First-principles data

[r²SCAN+rVV10] rhombohedral KDyS2(0001) with a cubic LiI(100) overlayer, coincidence cell 3: ideal work of separation = 0.159 J/m^2, d_min (film–substrate) = 3.53 angstrom, interfacial dipole = 0.233 eV
[r²SCAN+rVV10] tetragonal WB(001) with an α-MoB(001) overlayer: ideal work of separation = 6.15 J/m^2, d_min (film–substrate) = 1.87 angstrom, contact potential difference V_CPD = 0.0205 eV